Calculated properties

## B₈N₇P (space group Pm, monoclinic), Si substitutional on B (site 6 of 8), 12.5% Si
DFT-PBEsol results
density of states within about 0.4 eV of the Fermi level: 0.086 states/eV per atom

## nickel monoaluminide (NiAl) (space group R3̄m, rhombohedral)
DFT (r2SCAN) results
density of states within about 0.4 eV of the Fermi level: 0.472 states/eV per atom

## Zr₂HfY (space group P3m1, trigonal), neutral antisite Zr on the Y sublattice (site 1 of 3), 48-atom cell
DFT-PBE results
density of states within about 0.4 eV of the Fermi level: 1.127 states/eV per atom

## NbTaCN (space group Pmm2, orthorhombic), W substitutional on Nb, 1 in 8
DFT (r2SCAN) results
density of states within about 0.4 eV of the Fermi level: 0.470 states/eV per atom

## epsilon-tungsten semicarbide
MS2 results
density of states within about 0.4 eV of the Fermi level: 0.548 states/eV per atom

## WVN₂ (space group Pmm2, orthorhombic)
SCAN results
density of states within about 0.4 eV of the Fermi level: 0.440 states/eV per atom

## Ru₃AlHf₂ (space group P3̄m1, trigonal)
DFT-PBEsol results
density of states within about 0.4 eV of the Fermi level: 0.402 states/eV per atom
shear modulus (Hill average): 100.9 GPa
Young's modulus (Hill average): 262.2 GPa
highest zone-centre vibration of the computed cell: 296.1 cm⁻¹
Drude plasma energy (mean over directions): 4.306 eV
Drude plasma energy (in the basal plane): 4.024 eV

## CuIn2Te4 (space group I-4), Si substituting for In (site 1 of 2), 1 in 10
DFT-PBE results
remark: doubtful
density of states within about 0.4 eV of the Fermi level: 0.392 states/eV per atom